Relaxed structures from a DFT study of one Ta atom on free-standing pristine monolayer 1H-WSe2, at 6% biaxial tension

They can include metastable forms and reference structures, such as a clean host or a free molecule. Learned potentials proposed many of the starting structures, and made any amorphous part.

A slab (Se54TaW27, net moment 3 μB), relaxed in r2SCAN+rVV10:
82
Lattice="15.7371 9.0858 0 -15.7371 9.0858 0 0 0 17" pbc="T T F"
Se -3.514 4.026 5.989
Se -0.003 4.036 5.98
Se 3.51 4.025 5.992
Se -1.754 7.048 5.989
Se 1.749 7.046 5.99
Se -8.742 7.053 5.986
Se -5.251 7.052 5.987
Se 5.247 7.051 5.989
Se 8.738 7.053 5.987
Se -13.972 10.097 5.991
Se -10.479 10.089 5.989
Se -6.992 10.081 5.989
Se -3.499 10.073 5.989
Se -0.002 10.068 5.992
Se 3.495 10.072 5.989
Se 6.988 10.08 5.988
Se 10.476 10.087 5.987
Se 13.967 10.094 5.987
Se -8.737 13.112 5.991
Se -5.243 13.106 5.991
Se -1.746 13.089 5.99
Se 1.741 13.088 5.989
Se 5.239 13.104 5.989
Se 8.733 13.112 5.989
Se -3.515 16.129 5.979
Se -0.005 16.108 5.993
Se 3.512 16.127 5.975
W -0.01 2.027 7.57
W -5.257 5.037 7.589
W -1.756 5.03 7.587
W 1.75 5.028 7.589
W 5.253 5.038 7.592
W -10.487 8.064 7.584
W -6.996 8.062 7.587
W -3.502 8.056 7.588
W -0.003 8.053 7.589
W 3.498 8.056 7.589
W 6.992 8.062 7.588
W 10.482 8.064 7.585
W 13.96 8.059 7.562
W -12.208 11.103 7.591
W -8.734 11.093 7.591
W -5.245 11.086 7.588
W -1.753 11.075 7.593
W 1.748 11.075 7.592
W 5.241 11.085 7.587
W 8.73 11.093 7.589
W 12.209 11.102 7.586
W -6.992 14.122 7.588
W -3.491 14.112 7.587
W -0.002 14.07 7.598
W 3.488 14.111 7.585
W 6.988 14.121 7.586
W 1.772 17.137 7.556
Se -0.003 16.167 9.138
Se -3.513 4.031 9.186
Se -0.004 4.029 9.186
Se 3.509 4.033 9.189
Se -1.754 7.046 9.187
Se 1.749 7.046 9.187
Se -8.745 7.053 9.185
Se -5.252 7.053 9.188
Se 5.248 7.055 9.189
Se 8.74 7.054 9.187
Se -14.022 10.065 9.162
Se -10.472 10.08 9.189
Se -6.989 10.079 9.188
Se -3.503 10.07 9.189
Se -0.002 10.065 9.191
Se 3.499 10.07 9.189
Se 6.986 10.08 9.187
Se 10.472 10.083 9.187
Se 14.011 10.068 9.181
Se -8.734 13.113 9.189
Se -5.243 13.107 9.184
Se -1.758 13.085 9.194
Se 1.755 13.085 9.193
Se 5.239 13.106 9.183
Se 8.731 13.113 9.187
Se -3.506 16.136 9.18
Se 3.502 16.133 9.179
Ta 0.062 18.042 11.025

A slab (Se54TaW27, net moment 3 μB), relaxed in r2SCAN+rVV10:
82
Lattice="15.7371 9.0858 0 -15.7371 9.0858 0 0 0 17" pbc="T T F"
Se -1.771 1.026 5.983
Se 1.767 1.026 5.983
Se -7.004 4.044 5.985
Se -3.515 4.043 5.985
Se 3.51 4.043 5.985
Se 7 4.044 5.985
Se -0.002 4.055 5.973
Se -12.227 7.059 5.972
Se -8.743 7.071 5.982
Se -5.251 7.069 5.983
Se -1.754 7.065 5.984
Se 1.749 7.065 5.984
Se 5.247 7.07 5.983
Se 8.739 7.071 5.982
Se 12.222 7.059 5.972
Se -10.48 10.106 5.984
Se -6.992 10.099 5.984
Se -3.499 10.091 5.984
Se -0.002 10.086 5.986
Se 3.495 10.091 5.984
Se 6.988 10.099 5.984
Se 10.476 10.106 5.984
Se -5.243 13.123 5.985
Se -1.745 13.107 5.985
Se 1.741 13.107 5.985
Se 5.239 13.123 5.985
Se -0.002 16.128 5.986
W -0.002 2.045 7.561
W 3.526 2.035 7.585
W -1.755 5.046 7.582
W 1.751 5.047 7.582
W -8.75 5.053 7.583
W -5.257 5.056 7.586
W 5.253 5.056 7.586
W 8.746 5.053 7.582
W -13.968 8.07 7.555
W -10.488 8.082 7.58
W -6.997 8.08 7.583
W -3.502 8.074 7.583
W -0.002 8.071 7.584
W 3.498 8.074 7.583
W 6.992 8.08 7.583
W 10.484 8.082 7.58
W 13.964 8.07 7.554
W -8.734 11.111 7.586
W -5.245 11.103 7.583
W -1.752 11.093 7.587
W 1.748 11.093 7.587
W 5.24 11.103 7.583
W 8.73 11.111 7.586
W 12.206 11.121 7.585
W -3.492 14.129 7.581
W -0.002 14.093 7.591
W 3.487 14.129 7.581
Se -0.002 16.187 9.144
Se -1.721 0.996 9.16
Se 1.717 0.996 9.162
Se -7.007 4.045 9.184
Se -0.002 4.046 9.179
Se 7.003 4.045 9.184
Se -3.513 4.051 9.183
Se 3.508 4.05 9.183
Se -12.237 7.066 9.175
Se -8.745 7.072 9.181
Se -5.252 7.072 9.184
Se -1.753 7.064 9.181
Se 1.749 7.064 9.181
Se 5.248 7.072 9.184
Se 8.741 7.071 9.181
Se 12.232 7.066 9.174
Se -10.474 10.1 9.184
Se -6.99 10.098 9.183
Se -3.502 10.089 9.184
Se -0.002 10.083 9.185
Se 3.498 10.089 9.184
Se 6.986 10.097 9.183
Se 10.47 10.1 9.184
Se -5.243 13.124 9.179
Se -1.757 13.105 9.187
Se 1.752 13.105 9.187
Se 5.238 13.124 9.179
Ta -0.007 18.115 11.028

A slab (Se54TaW27, net moment 5 μB), relaxed in r2SCAN+rVV10:
82
Lattice="15.7371 9.0858 0 -15.7371 9.0858 0 0 0 17" pbc="T T F"
Se -11.714 6.763 6.567
Se -8.547 7.01 6.903
Se 5.393 12.982 6.903
Se -6.901 3.984 6.971
Se -3.449 4.009 7.035
Se 6.964 4.03 6.984
Se 3.479 4.095 7.021
Se -0.006 4.248 6.974
Se -5.177 7.042 6.972
Se 8.689 7.033 6.997
Se 12.055 6.966 6.974
Se -1.747 7.129 6.997
Se 1.755 7.138 6.993
Se 5.231 7.081 6.977
Se 7.049 10.048 6.972
Se -10.501 10.142 6.951
Se -6.99 10.074 6.961
Se -3.517 10.1 6.977
Se -0.008 10.124 6.984
Se 3.517 10.101 6.961
Se 10.54 10.067 7.035
Se -5.305 13.082 6.993
Se -1.807 13.111 7.021
Se 1.703 13.108 6.951
Se 1.737 1.137 7.119
Se -0.117 16.098 7.119
Se -1.653 0.954 7.209
W -13.413 7.743 8.007
W -10.344 8.012 8.421
W 3.626 14.037 8.421
W -8.658 4.998 8.531
W -5.201 5.04 8.596
W -1.748 5.148 8.63
W 5.237 5.085 8.593
W 1.738 5.164 8.628
W 10.404 8.024 8.63
W -6.921 8.051 8.559
W -3.497 8.104 8.591
W 0.005 8.135 8.597
W 3.509 8.121 8.584
W 6.97 8.061 8.591
W -8.747 11.073 8.561
W -5.279 11.072 8.584
W -1.786 11.093 8.593
W 1.774 11.123 8.562
W 5.303 11.053 8.559
W 8.772 11.069 8.596
W -7.043 14.099 8.597
W -3.604 14.084 8.628
W -3.488 2.013 8.674
W 3.533 2.109 8.653
W 0.001 2.469 8.736
W 13.598 7.85 8.736
W -0.061 14.057 8.654
Ta -15.495 8.946 8.969
Se -12.108 6.99 9.947
Se -8.682 7.029 10.114
Se -10.477 10.016 10.133
Se 1.824 13.15 10.133
Se 5.308 13.089 10.114
Se -6.962 4.019 10.178
Se -3.49 4.066 10.233
Se 3.523 4.135 10.219
Se 8.65 7.024 10.213
Se -5.217 7.061 10.193
Se 5.229 7.092 10.199
Se -1.758 7.168 10.213
Se 1.769 7.177 10.211
Se -7.013 10.055 10.175
Se -3.528 10.096 10.199
Se 0.016 10.145 10.183
Se 3.522 10.131 10.176
Se 7.013 10.073 10.193
Se 10.47 10.074 10.233
Se -8.778 13.085 10.183
Se -5.332 13.051 10.211
Se -1.82 13.052 10.219
Se -1.773 1.023 10.324
Se -0.022 4.36 10.344
Se 11.95 6.924 10.344
Se 1.712 1.425 10.433
Se -0.379 15.976 10.433

A slab (Se54TaW27, net moment 3 μB), relaxed in r2SCAN+rVV10:
82
Lattice="15.7371 9.0858 0 -15.7371 9.0858 0 0 0 17" pbc="T T F"
Se -0.004 4.251 6.83
Se 3.477 4.286 6.82
Se -8.52 6.905 6.814
Se -3.764 15.992 6.815
Se 1.773 1.275 6.853
Se -3.448 3.978 6.902
Se -12.008 6.984 6.894
Se -5.189 7.01 6.898
Se 8.643 7.014 6.893
Se -1.759 7.115 6.894
Se 5.223 7.128 6.897
Se 1.728 7.197 6.889
Se -10.617 10.018 6.943
Se -7.059 10.034 6.897
Se 10.526 10.03 6.902
Se -3.563 10.064 6.886
Se -0.035 10.148 6.902
Se 7.021 10.077 6.886
Se 3.494 10.153 6.901
Se -5.373 13.031 6.894
Se 8.834 13.031 6.893
Se -8.818 13.071 6.899
Se -1.88 13.052 6.899
Se 5.322 13.075 6.903
Se 1.723 13.166 6.904
Se -0.315 16.009 6.854
Se 14.088 10.002 6.95
W 0.031 2.38 8.5
W 3.452 2.439 8.5
W -5.182 4.983 8.5
W 8.643 4.991 8.5
W -1.742 5.102 8.5
W 5.214 5.108 8.5
W 1.737 5.202 8.5
W -10.135 7.795 8.5
W -6.943 8 8.5
W 10.389 7.99 8.5
W -3.501 8.075 8.5
W -0.024 8.145 8.5
W 6.965 8.086 8.5
W 3.48 8.152 8.5
W -12.512 8.907 8.5
W -8.809 11.047 8.5
W -5.323 11.03 8.5
W 8.784 11.034 8.5
W 12.29 11.035 8.5
W -1.842 11.071 8.5
W 5.294 11.084 8.5
W 1.729 11.159 8.5
W -0.128 14.028 8.5
W -3.663 14.052 8.5
W 3.559 14.055 8.5
W 7.121 14.058 8.5
W -2.147 16.884 8.5
Ta 0.327 17.879 8.5
Se 14.087 10.002 10.05
Se 1.773 1.275 10.147
Se -3.448 3.978 10.099
Se -12.008 6.984 10.106
Se -5.19 7.01 10.103
Se 8.643 7.014 10.107
Se -1.759 7.115 10.106
Se 5.223 7.128 10.103
Se 1.728 7.197 10.111
Se -10.617 10.018 10.057
Se -7.059 10.034 10.103
Se 10.526 10.03 10.098
Se -3.563 10.064 10.115
Se -0.035 10.148 10.098
Se 7.021 10.077 10.114
Se 3.494 10.153 10.099
Se -5.373 13.031 10.106
Se 8.834 13.031 10.107
Se -8.818 13.071 10.101
Se -1.88 13.052 10.101
Se 5.322 13.075 10.097
Se 1.723 13.166 10.096
Se -0.315 16.009 10.146
Se -0.004 4.251 10.17
Se 3.477 4.286 10.181
Se -8.52 6.905 10.186
Se -3.765 15.992 10.185

A slab (Se54TaW27, net moment 3 μB), relaxed in r2SCAN+rVV10:
82
Lattice="15.7371 9.0858 0 -15.7371 9.0858 0 0 0 17" pbc="T T F"
Se -3.47 4.313 6.814
Se 8.536 6.926 6.819
Se -5.43 13.015 6.83
Se 2.02 12.973 6.815
Se -1.795 1.252 6.894
Se -6.911 4.013 6.898
Se 3.447 4.007 6.901
Se 0.002 4.13 6.903
Se -8.684 7.026 6.885
Se 5.202 7.017 6.897
Se 11.996 6.957 6.853
Se -5.226 7.145 6.898
Se 1.749 7.1 6.886
Se -1.715 7.194 6.893
Se -10.521 10.04 6.902
Se 3.591 10.036 6.893
Se 10.62 10.027 6.943
Se -14.014 10.052 6.904
Se -7.033 10.063 6.894
Se 7.075 10.058 6.899
Se -3.471 10.169 6.901
Se 0.038 10.159 6.902
Se -8.847 13.042 6.889
Se 5.388 13.061 6.894
Se -1.719 13.257 6.95
Se 0.28 15.952 6.854
Se 3.624 16.076 6.899
W 0.033 2.112 8.5
W -3.434 2.47 8.5
W -8.641 5.019 8.5
W 5.187 4.995 8.5
W -5.207 5.131 8.5
W 1.741 5.101 8.5
W -1.749 5.197 8.5
W 10.148 7.828 8.5
W -13.836 8.018 8.5
W -10.417 8.014 8.5
W 3.501 8.047 8.5
W 6.956 8.019 8.5
W -6.992 8.075 8.5
W 0.039 8.148 8.5
W -3.474 8.165 8.5
W 12.527 8.941 8.5
W 5.343 11.048 8.5
W -12.28 11.062 8.5
W -8.792 11.051 8.5
W -5.298 11.085 8.5
W 1.873 11.06 8.5
W 8.824 11.078 8.5
W -1.714 11.184 8.5
W 0.44 13.929 8.5
W -7.125 14.047 8.5
W -3.828 13.981 8.499
W 3.65 14.031 8.5
Ta -1.66 15.574 8.499
Se -1.719 13.257 10.049
Se -1.795 1.252 10.106
Se -6.911 4.013 10.102
Se 3.447 4.007 10.099
Se 0.002 4.13 10.097
Se -8.684 7.027 10.115
Se 5.202 7.017 10.103
Se 11.996 6.956 10.146
Se -5.226 7.145 10.102
Se 1.749 7.1 10.114
Se -1.715 7.194 10.107
Se -10.521 10.04 10.098
Se 3.591 10.036 10.107
Se 10.62 10.027 10.057
Se -14.015 10.052 10.095
Se -7.033 10.063 10.106
Se 7.075 10.058 10.102
Se -3.471 10.169 10.098
Se 0.038 10.159 10.098
Se -8.847 13.042 10.111
Se 5.388 13.061 10.106
Se 0.28 15.952 10.146
Se 3.624 16.076 10.101
Se -3.47 4.313 10.186
Se 8.536 6.926 10.181
Se -5.43 13.016 10.17
Se 2.02 12.974 10.185

A slab (Se54TaW27, net moment 1 μB), relaxed in r2SCAN+rVV10:
82
Lattice="15.7371 9.0858 0 -15.7371 9.0858 0 0 0 17" pbc="T T F"
Se -7.015 4.05 6.138
Se -0.023 4.049 6.144
Se 3.495 4.046 6.148
Se -3.517 4.051 6.138
Se 6.99 4.052 6.137
Se -8.747 7.08 6.144
Se -5.255 7.074 6.129
Se -1.763 7.076 6.129
Se 1.736 7.063 6.138
Se 5.236 7.076 6.129
Se 8.727 7.074 6.129
Se 12.221 7.082 6.148
Se -10.479 10.117 6.139
Se -6.998 10.105 6.138
Se -3.511 10.099 6.129
Se -0.014 10.092 6.138
Se 3.487 10.091 6.138
Se 6.983 10.099 6.129
Se 10.469 10.105 6.138
Se 13.95 10.116 6.139
Se -5.25 13.135 6.138
Se -1.76 13.12 6.144
Se 1.737 13.102 6.139
Se 5.229 13.121 6.148
Se 1.735 1.008 6.229
Se -12.259 7.078 6.229
Se -0.006 16.162 6.229
W -8.757 5.057 7.744
W -5.262 5.061 7.733
W -1.77 5.069 7.736
W 1.734 5.051 7.744
W 5.244 5.07 7.737
W 8.735 5.061 7.733
W -6.989 8.082 7.736
W -3.51 8.083 7.729
W -0.016 8.076 7.733
W 3.488 8.075 7.733
W 6.982 8.083 7.73
W 10.46 8.084 7.737
W -8.739 11.122 7.743
W -5.251 11.112 7.733
W -1.77 11.096 7.736
W 1.737 11.092 7.743
W 5.242 11.095 7.737
W 8.722 11.112 7.733
W 12.21 11.12 7.743
W -3.506 14.14 7.744
W -0.087 2.054 7.757
W -10.443 8.132 7.757
W 13.92 8.134 7.76
W -12.181 11.134 7.76
W 0 14.062 7.757
W 3.469 14.066 7.76
W -14.001 8.083 7.86
Se -7.007 4.045 9.333
Se -3.522 4.06 9.335
Se -0.033 4.077 9.345
Se 3.505 4.076 9.343
Se 6.995 4.061 9.336
Se -8.717 7.075 9.345
Se -5.248 7.074 9.334
Se -1.767 7.081 9.334
Se 1.735 7.073 9.333
Se 5.239 7.081 9.335
Se 8.721 7.074 9.335
Se 12.19 7.075 9.343
Se -6.987 10.105 9.335
Se -3.514 10.093 9.334
Se -0.02 10.083 9.335
Se 3.492 10.082 9.336
Se 6.986 10.093 9.335
Se 10.458 10.105 9.336
Se -5.258 13.13 9.333
Se -1.779 13.097 9.345
Se 5.25 13.098 9.343
Se -1.81 1.046 9.368
Se 1.736 1.115 9.362
Se -12.169 7.025 9.361
Se -10.454 10.129 9.368
Se 1.735 13.074 9.368
Se -0.098 16.11 9.362
Ta -14.001 8.083 10.871

A slab (Se54TaW27, net moment 3 μB), relaxed in r2SCAN+rVV10:
82
Lattice="15.7371 9.0858 0 -15.7371 9.0858 0 0 0 17" pbc="T T F"
Se 0.008 4.346 6.816
Se 12.057 6.96 6.83
Se -1.971 13.014 6.82
Se 5.499 13.009 6.814
Se 1.718 1.351 6.855
Se -6.866 4.002 6.893
Se -3.421 4.037 6.903
Se 6.933 4.038 6.903
Se 3.496 4.184 6.899
Se -8.66 7.021 6.903
Se -5.214 7.048 6.886
Se 8.698 7.048 6.894
Se 5.242 7.136 6.885
Se -1.75 7.175 6.893
Se 1.768 7.219 6.894
Se -10.538 10.094 6.904
Se -7.044 10.065 6.901
Se -3.559 10.081 6.897
Se 7.074 10.071 6.898
Se 10.571 10.079 6.902
Se 0.011 10.182 6.898
Se 3.519 10.179 6.897
Se -5.366 13.073 6.889
Se 1.756 13.268 6.944
Se -0.215 15.995 6.854
Se 3.687 15.99 6.894
Se -1.615 0.966 6.951
W -3.408 2.007 8.501
W 3.528 2.18 8.501
W 0.045 2.5 8.501
W -8.612 4.971 8.5
W -5.162 5.043 8.5
W 8.674 5.03 8.5
W 5.23 5.142 8.5
W -1.723 5.176 8.5
W 1.74 5.228 8.5
W -6.949 8.041 8.5
W 10.45 8.04 8.5
W -10.39 8.058 8.5
W -3.518 8.092 8.5
W 6.996 8.077 8.5
W 0.002 8.187 8.5
W 3.525 8.178 8.5
Ta -15.317 8.946 8.501
W -8.797 11.091 8.5
W -5.318 11.078 8.5
W -1.814 11.098 8.5
W 5.339 11.095 8.5
W 8.834 11.078 8.5
W 1.769 11.187 8.5
W -0.383 13.958 8.5
W 3.922 13.962 8.5
W -3.634 14.062 8.5
W 1.77 15.464 8.5
W -2.043 16.951 8.501
Se -1.615 0.966 10.051
Se 1.718 1.351 10.147
Se -6.866 4.002 10.107
Se -3.421 4.037 10.098
Se 6.933 4.038 10.098
Se 3.497 4.184 10.102
Se -8.66 7.021 10.097
Se -5.214 7.048 10.114
Se 8.698 7.048 10.106
Se 5.242 7.136 10.115
Se -1.75 7.176 10.108
Se 1.768 7.22 10.106
Se -10.538 10.093 10.096
Se -7.044 10.065 10.099
Se -3.559 10.08 10.103
Se 7.074 10.071 10.102
Se 10.57 10.079 10.099
Se 0.011 10.182 10.101
Se 3.52 10.179 10.103
Se -5.366 13.072 10.111
Se 1.756 13.267 10.057
Se -0.216 15.994 10.147
Se 3.687 15.989 10.107
Se 0.008 4.347 10.185
Se 12.056 6.959 10.171
Se -1.971 13.013 10.181
Se 5.499 13.008 10.186

A slab (Se54TaW27, net moment 3 μB), relaxed in r2SCAN+rVV10:
82
Lattice="15.7371 9.0858 0 -15.7371 9.0858 0 0 0 17" pbc="T T F"
Se -3.477 4.288 6.82
Se 0.003 4.252 6.83
Se 8.521 6.907 6.814
Se 3.764 15.993 6.815
Se -1.774 1.277 6.854
Se 3.448 3.98 6.902
Se -8.644 7.016 6.893
Se 5.19 7.012 6.898
Se 12.009 6.986 6.895
Se -5.223 7.13 6.897
Se 1.759 7.117 6.894
Se -1.729 7.198 6.889
Se -10.527 10.032 6.903
Se 7.059 10.036 6.897
Se 10.616 10.02 6.943
Se -7.022 10.079 6.886
Se 0.035 10.15 6.902
Se 3.563 10.065 6.885
Se -3.494 10.155 6.902
Se -8.834 13.032 6.894
Se 5.372 13.033 6.894
Se -5.322 13.077 6.903
Se 1.879 13.054 6.899
Se 8.817 13.074 6.899
Se -1.723 13.167 6.904
Se 0.314 16.011 6.854
Se -14.088 10.003 6.951
W -3.454 2.441 8.5
W -0.031 2.381 8.5
W -8.644 4.993 8.5
W 5.181 4.984 8.5
W 8.616 4.974 8.5
W -5.214 5.11 8.5
W 1.742 5.103 8.5
W -1.737 5.204 8.5
W 10.135 7.795 8.5
W -10.389 7.992 8.5
W 6.944 8.002 8.5
W -6.966 8.088 8.5
W 0.024 8.146 8.5
W 3.501 8.076 8.5
W -3.48 8.153 8.5
W 12.511 8.909 8.501
W -12.291 11.036 8.5
W -8.785 11.036 8.5
W 5.323 11.032 8.5
W 8.808 11.049 8.5
W -5.295 11.086 8.5
W 1.842 11.073 8.5
W -1.73 11.161 8.5
W 0.128 14.029 8.5
W -3.559 14.057 8.5
W 3.662 14.053 8.5
W 2.146 16.884 8.5
Ta -0.328 17.879 8.501
Se -1.774 1.278 10.147
Se 3.448 3.98 10.099
Se -8.644 7.016 10.107
Se 5.189 7.012 10.102
Se 12.008 6.986 10.107
Se -5.223 7.13 10.103
Se 1.759 7.117 10.106
Se -1.728 7.198 10.111
Se -14.088 10.003 10.05
Se -10.527 10.032 10.098
Se 7.059 10.036 10.103
Se 10.616 10.02 10.057
Se -7.022 10.079 10.114
Se 0.035 10.15 10.098
Se 3.563 10.065 10.114
Se -3.494 10.155 10.099
Se -8.834 13.032 10.107
Se 5.372 13.033 10.106
Se -5.322 13.077 10.097
Se 1.879 13.053 10.102
Se 8.817 13.074 10.101
Se -1.723 13.167 10.096
Se 0.315 16.01 10.147
Se -3.477 4.288 10.181
Se 0.004 4.252 10.17
Se 8.52 6.907 10.186
Se 3.764 15.993 10.185

A slab (Se54TaW27, net moment 3 μB), relaxed in r2SCAN+rVV10:
82
Lattice="15.7371 9.0858 0 -15.7371 9.0858 0 0 0 17" pbc="T T F"
Se -3.455 4.311 6.786
Se 8.527 6.893 6.786
Se 0.282 15.989 6.756
Se -1.746 1.088 6.908
Se 0.032 4.046 6.904
Se 3.493 3.996 6.899
Se -6.929 4.055 6.922
Se -12.126 7.021 6.901
Se 5.185 7.003 6.893
Se -8.682 7.051 6.895
Se -5.221 7.15 6.894
Se -1.702 7.135 6.9
Se 1.754 7.053 6.895
Se 3.539 10.05 6.895
Se 7.01 10.03 6.921
Se -13.943 10.064 6.9
Se -10.468 10.054 6.893
Se -6.98 10.096 6.895
Se -3.463 10.119 6.9
Se 0.047 10.095 6.894
Se 10.505 10.086 6.904
Se -8.778 13.049 6.899
Se 1.844 13.047 6.901
Se -5.236 13.091 6.903
Se -1.698 13.099 6.901
Se 5.317 13.082 6.905
Se -3.564 16.11 6.908
W 0.075 2.028 8.501
W -3.463 2.538 8.502
W -8.686 5.045 8.503
W 1.762 5.042 8.502
W 5.217 4.996 8.502
W -1.719 5.123 8.503
W -5.159 5.157 8.504
W 10.058 7.788 8.502
W 6.941 7.947 8.503
W -13.874 8.023 8.501
W -10.413 8.049 8.502
W 3.489 8.04 8.503
W -6.968 8.1 8.503
W -3.467 8.126 8.503
W 0.04 8.099 8.503
W 12.259 9.074 8.501
W -12.212 11.062 8.501
W -8.744 11.059 8.502
W -5.234 11.096 8.502
W -1.698 11.101 8.502
W 1.81 11.05 8.503
W 5.275 11.056 8.503
W 8.734 11.107 8.504
W -7.044 14.069 8.502
W -3.468 14.063 8.501
W 0.103 14.06 8.501
W 3.579 14.086 8.502
Ta -1.259 16.877 8.5
Se -1.745 1.087 10.093
Se 0.032 4.044 10.1
Se 3.493 3.995 10.104
Se -6.929 4.055 10.085
Se -12.128 7.022 10.102
Se 5.185 7.002 10.112
Se -8.683 7.052 10.111
Se -1.702 7.135 10.106
Se 1.754 7.052 10.11
Se -5.221 7.15 10.113
Se 3.539 10.05 10.111
Se 7.01 10.029 10.086
Se -13.944 10.063 10.101
Se -10.469 10.054 10.11
Se -6.98 10.097 10.11
Se -3.463 10.12 10.105
Se 0.046 10.096 10.111
Se 10.508 10.086 10.101
Se -8.778 13.049 10.105
Se 1.843 13.048 10.103
Se -5.235 13.092 10.1
Se -1.698 13.1 10.101
Se 5.316 13.082 10.101
Se -3.564 16.109 10.093
Se -3.454 4.31 10.22
Se 8.528 6.893 10.218
Se 0.28 15.99 10.244
